BN in F-43m, S on N's site next to interstitial H, charge +1, spin 1/2, about Cs symmetry, nucleus: B with 1 H at 1.34 Å, 2 N at 1.46 Å and 1 S at 1.72 Å, with the most spin by hybrid DFT (HSE06) (remark: this charge is never the stable one) → ¹¹B nuclear quadrupole coupling eQV_zz/h 1.09 MHz, asymmetry of the EFG tensor 0.34, Voronoi atomic spin population ρ 0.388 electrons, net s-electron spin within the atom's projector augmented-wave sphere 0.025 electrons, atomic p spin population ρ_p (PAW sphere) 0.334 electrons